| Crystal | Space group | Method | Remark | Result |
|---|---|---|---|---|
| Sr3CoFeO7 | I4mm | r2SCAN meta-GGA | the magnetic order is undecided | max. atomic moment 2.90 μB; saturation magnetic polarisation J<sub>s</sub> 0.47 T; absolute value of the spin polarization at E<sub>F</sub> 38 %; energy of the lowest non-ferromagnetic order relative to the ferromagnetic state 1 meV per magnetic atom |
| TcCu<sub>2</sub>I<sub>6</sub> | R-3 | r2SCAN+rVV10 | - | atomic volume 31.7 Å3/atom |